Compound, Space group, Case, Theory, Remark, Valence band maximum below the vacuum level [eV]
LiBr, -, "(11-20) surface slab, ≈8 Å thick, Br → I substitution at the outermost Br sites", PBEsol+D3(BJ), -, 6.79
(100)-oriented Rb2MgHF3 surface, "Immm, no. 71", 6.1 Å thick, MS0, -, 4.90
(001)-oriented Zn2WO4 surface, "C2/c, no. 15", 8.7 Å thick, HISS, "doubtful: the cells may differ in a second way, such as a distortion that only some of them made, so their differences needn't come from the stated change", 5.73
(010)-oriented LaCrOSe2 surface, "C2/m, no. 12", 5.8 Å thick, DFT-HSE06, -, 4.04
(101)-oriented alpha-ThCl4 surface, -, 11.5 Å thick, DFT-HSE06, -, 9.19
KIrF6, -, "(11-20) surface slab, ca. 8 Å thick, in the ordered crystal's own setting, outermost F sites occupied by Cl", DFT-r2SCAN, -, 7.15
(100)-oriented ordered SrSe0.8Te0.2 surface, "I4/m, no. 87", 14.9 Å thick, DFT-PBEsol, -, 4.41
(11-20)-oriented BeZn4S3Te2 surface, "R3m, no. 160", 7.9 Å thick, HSE12s, -, 5.91